Computed values

- amorphous InGaZnO4, Zn atom (bonded to 4 O; 3.23 Å from the defect) at interstitial H (charge +1; as a hydroxyl; nearest metals Zn at 2.5 Å, Zn at 2.5 Å, In at 2.6 Å, Zn at 2.7 Å and Ga at 3.1 Å): LAK on r²SCAN geometries (remark: such values missed their lab check; a learned potential made the glass; includes a lasting rearrangement of the glass) ⁶⁷Zn quadrupolar coupling constant C_Q 17.4 MHz